First-principles data

| Formula | Space group | System | Method | Remark | Result |
|---|---|---|---|---|---|
| Mg₅STe₄ | I-4m2, No. 119 | - | hybrid DFT (HSE06) | - | calculated band gap 3.01 eV |
| Al₆P₅As | P-4m2, No. 115 | +1.6% [001] uniaxial strain | rSCAN | - | calculated smallest direct gap 1.870 eV |
| TaNbWSi₆ | Fmm2, No. 42 | - | v2-sregTM | - | density of states within about 0.2 eV of the Fermi level 0.257 states/eV per atom |
| Zn2GeSeS3 | Cm | - | hybrid DFT (HSE06) | - | calculated band gap 3.29 eV |
| Cu3Au-type Pt₃In | - | +2.4% [001] uniaxial strain | WC | - | density of states within about 0.2 eV of the Fermi level 0.779 states/eV per atom; mean Fermi velocity 3.796 10⁵ m/s |
| SrZrO₂S | P4mm, No. 99 | - | DFT (r2SCAN) | - | lattice constant a 3.993 Å; lattice constant c 5.813 Å; density 4.351 g/cm³; mean distance to the nearest neighbour 2.249 Å |
| MoS₃ | Imma, No. 74 | (001) in-plane biaxial strain of +1% | CHGNet 0.3.0 (machine-learned potential) | without LO-TO splitting | top optical phonon 475 cm-1 |
| KAlC₂O₆ | R-3, No. 148 | - | DFT (PBEsol) | - | elastic constant C33 59.57 GPa; elastic constant C44 20.73 GPa; Poisson's ratio (Hill average) 0.258; longitudinal speed of sound in a polycrystal 6.508 km/s; transverse speed of sound in a polycrystal 3.717 km/s; elastic Debye temperature 546.3 K |
| MoCo | P4/mmm | - | SOGGA | - | volume 12.4 Å³/atom |
| Li₂Hg₂PSb | R3m, No. 160 | - | DFT (PBEsol) | - | elastic constant C33 91.49 GPa; elastic constant C44 23.53 GPa; Poisson's ratio (Hill average) 0.299; longitudinal speed of sound in a polycrystal 3.302 km/s; transverse speed of sound in a polycrystal 1.767 km/s; elastic Debye temperature 211.7 K |
| In₂Al₂PSb₃ | P-4m2, No. 115 | - | DFT (PBEsol) | - | transverse speed of sound in a polycrystal 2.376 km/s; elastic Debye temperature 255.1 K |
| delafossite ScCuO₂ | R-3m, No. 166 | - | MACE-MPA-0 (machine-learned potential) | without LO-TO splitting | top optical phonon 649 cm-1 |
| Cu₂Ga₂TeSe₃ | C2, No. 5 | - | SCAN+rVV10 | doubtful: it includes the strain energy of another functional's geometry | energy of formation -0.43 eV/atom |
| SnSi3 | Pmmn | -2.25% biaxial strain in the (010) plane | GFN1-xTB (tight binding) | - | energy relative to the unstrained cell 10.43 meV/atom; mean in-plane stress, positive in tension -2.998 GPa |
| CsRbBi₂S₄ | C2, No. 5 | - | LAK | doubtful: it includes the strain energy of another functional's geometry | energy of formation -0.90 eV/atom |
| WRuSi₂ | P-6m2, No. 187 | - | DFT (PBEsol) | without LO-TO splitting | top optical phonon 439 cm-1 |
| MgSnTe₂ | R-3m, No. 166 | at 2 GPa | DFT (r2SCAN) | - | change in volume -3.871 % |
| PbGe₂Si₅ | R3m, No. 160 | - | GFN1-xTB (tight binding) | - | lowest optical phonon at the zone centre (negative if imaginary) 30.74 cm⁻¹ |
| ZrIr₂Li | P4/mmm, No. 123 | lattice fixed to that of ZrIr₂Zn | LAK | - | density of states within about 0.2 eV of the Fermi level 0.606 states/eV per atom |
| beta-ZnMoO₄ | - | -1.5% [001] uniaxial strain | DFT (r2SCAN) | - | energy relative to the unstrained cell 1.533 meV/atom; uniaxial stress, positive in tension -2.994 GPa |
| CaMg2H6 | P4/mmm | - | DFT (PBEsol) | without LO-TO splitting | top optical phonon 1728 cm-1 |
| Sc₅Ga₃N₈ | R-3m, No. 166 | - | hybrid DFT (HSE06) | - | mean electron mass 0.45 m_e |
| Mg₄Cd₂Te₃S₃ | P1, No. 1 | - | PET-OMAD-S+D3(BJ) (machine-learned potential) | - | lowest optical phonon at the zone centre (negative if imaginary) 31.16 cm⁻¹ |
| gamma-GeSi₂N₄ | - | at 7.5 GPa | DFT (r2SCAN) | - | lattice constant a 7.824 Å; density 5.127 g/cm³; mean distance to the nearest neighbour 1.855 Å; shortest distance from Si to its first shell of neighbours 1.871 Å; longest distance from Si to its first shell of neighbours 1.871 Å; change in volume -2.416 % |